With GGA-PBEsol, we obtain for PbGe2SiO8 in Cmm2 an electron effective mass m* of 0.19 m0.